monoclinic ordered NaInSe$_{0.5}$Te$_{1.5}$ in C2 / optPBE-vdW / K$_{0}$: 21 GPa
VWO5 in P4/n / r2SCAN+D3(BJ) / formation energy from the elements: -2.41 eV per atom
monoclinic Ge$_{4}$Si$_{3}$C in Pm, -2.4% biaxial strain in the (100) plane / DFT (LDA) / DOS within ~0.2 eV of E$_{F}$: 0.140 states/eV per atom
tetragonal Ni$_{2}$AuAl intermetallic in P4/mmm / HSE12s / theoretical VBM–CBM gap: 0.00 eV
monoclinic ZnWSe$_{4}$ (zinc tungsten selenide) in C2/c, at 3 GPa / rVV10 / lowest optical phonon frequency at Γ (imaginary shown as negative): 29.43 1/cm
monoclinic ordered Ga$_{0.25}$Al$_{0.75}$N in Pm / DFT (PBEsol) / volume per atom: 10.7 Å³ per atom
tetragonal ordered ZrTiGe$_{0.5}$Si$_{0.5}$ in P4mm / SOGGA / DOS within ~0.2 eV of E$_{F}$: 0.856 states/eV per atom
Ca2AgSb in Fm-3m / PET-MAD-S 1.6 (machine-learned potential) / VRH shear modulus G: 22.12 GPa / VRH Young's modulus: 56.10 GPa / second-order elastic constant C$_{11}$: 73.16 GPa / second-order elastic constant C$_{12}$: 23.96 GPa / second-order elastic constant C$_{44}$: 20.60 GPa / ν$_{VRH}$: 0.268
BaY2O4 in Fd-3m / SevenNet-l3i5 (machine-learned potential) / volume per atom: 18.2 Å³ per atom
orthorhombic MoCoRh$_{5}$Pb intermetallic in Pmmm, on the lattice of MoCoRh5Ga / DFT (PBEsol) / lowest optical phonon frequency at Γ (imaginary shown as negative): 118.6 1/cm
Sn2SSeTe2 in P3m1 / r2SCAN+rVV10 / second-order elastic constant C$_{33}$: 27.42 GPa / second-order elastic constant C$_{44}$: 8.45 GPa / ν$_{VRH}$: 0.294
CsGeO6I in P312 / MS0 / formation energy from the elements: -1.25 eV per atom
trigonal CaMgAu$_{2}$In$_{2}$ intermetallic in P-3m1 / hybrid DFT (HSE06) / K$_{0}$: 56 GPa
TiIrCu2 in P4/mmm / PET-OMat-S (machine-learned potential) / lowest optical phonon frequency at Γ (imaginary shown as negative): 120.7 1/cm
cubic IrRhZnGa intermetallic in F-43m / vdW-DF2 / lowest optical phonon frequency at Γ (imaginary shown as negative): 121.2 1/cm
rhombohedral ordered Mg$_{0.25}$Cd$_{0.5}$Zn$_{0.25}$Te in R3m / hybrid DFT (HSE06) / cell length a: 4.548 Å / c lattice constant: 44.68 Å / crystallographic density D$_{x}$: 5.135 g cm⁻³ / avg. NN distance r$_{NN}$: 2.761 Å
cubic Ta$_{2}$WTi intermetallic in Fm-3m, on the lattice of Ta2WRu / hybrid DFT (HSE06) (remark: doubtful) / average Fermi velocity: 5.701 10⁵ m/s
rhombohedral CsLi$_{2}$BiBr$_{6}$ (cesium lithium bismuth bromide) in R-3, -0.5% biaxial strain in the (10-10) plane / DFT (r2SCAN) / lowest optical phonon frequency at Γ (imaginary shown as negative): 30.73 1/cm / direction-averaged optical dielectric constant: 3.045 / long-wavelength index of refraction (isotropic average): 1.745
tetragonal Co$_{2}$PdPt$_{5}$ intermetallic in I4/mmm, +1.2% uniaxial strain along [001] / DFT (r2SCAN) / cell length a: 5.443 Å / c lattice constant: 7.829 Å / crystallographic density D$_{x}$: 17.18 g cm⁻³ / avg. NN distance r$_{NN}$: 2.721 Å / shortest bond length from Pt to its first coordination sphere: 2.721 Å / maximum first-shell Pt–neighbour separation r$_{max}$: 2.745 Å
trigonal PtCu$_{3}$Ag$_{2}$ intermetallic in P-3m1, on the lattice of NiCu3Ag2 / DFT (r2SCAN) / avg. NN distance r$_{NN}$: 2.628 Å / average distance from the Pt site to its 12 nearest neighbors: 2.649 Å
tetragonal BaPtAl$_{3}$ intermetallic in I4mm / DFT (PBEsol) / second-order elastic constant C$_{33}$: 124.1 GPa / second-order elastic constant C$_{44}$: 42.56 GPa / ν$_{VRH}$: 0.299 / longitudinal wave speed c$_{L}$ in a polycrystal: 4.368 km/s / polycrystalline transverse sound velocity: 2.338 km/s / Debye temperature from elastic constants: 278.9 K
monoclinic HfSn$_{2}$S$_{5}$Se in Cm / PET-MAD-S 1.6+D3(BJ) (machine-learned potential) (remark: without LO-TO splitting) / highest phonon wavenumber at q = 0 (without LO–TO splitting): 340 1/cm
Ba2AlNbO6 in Fm-3m / SOGGA / ν$_{VRH}$: 0.248 / longitudinal wave speed c$_{L}$ in a polycrystal: 6.946 km/s / polycrystalline transverse sound velocity: 4.019 km/s / Debye temperature from elastic constants: 573.8 K
triclinic In$_{2}$SnSe$_{5}$ (indium tin selenide) in P1 / hybrid DFT (HSE06) / theoretical minimum vertical band gap: 1.817 eV
LaTi2Ga2 in I4/mmm / r2SCAN+rVV10 / volume per atom: 21.2 Å³ per atom
monoclinic Ag$_{4}$HfTe$_{3}$S in Cm / DFT (r2SCAN) / lowest optical phonon frequency at Γ (imaginary shown as negative): 28.65 1/cm
tetragonal ordered Hf$_{0.5}$Zr$_{0.5}$GeO$_{4}$ in I-4m2, +0.8% biaxial strain in the (100) plane / DFT (r2SCAN) / theoretical VBM–CBM gap: 4.98 eV
monoclinic Cs$_{2}$KLa$_{3}$TeSe$_{5}$ in Cm / DFT (PBEsol) / direction-averaged optical dielectric constant: 5.597 / long-wavelength index of refraction (isotropic average): 2.366
tetragonal KN$_{3}$, -2% uniaxial strain along [100] / DFT (r2SCAN) / theoretical minimum vertical band gap: 4.654 eV
tetragonal VZrCN in I4$_{1}$md / DFT (PBEsol) / lowest optical phonon frequency at Γ (imaginary shown as negative): 124.2 1/cm
tetragonal NaAg$_{4}$Br$_{5}$ (sodium silver bromide) in I4/mmm / PBEsol+D3(BJ) / formation energy from the elements: -0.78 eV per atom
triclinic Ba$_{2}$S$_{3}$ (barium sulfide) in P-1 / PET-OMat-S (machine-learned potential) / formation energy from the elements: -1.58 eV per atom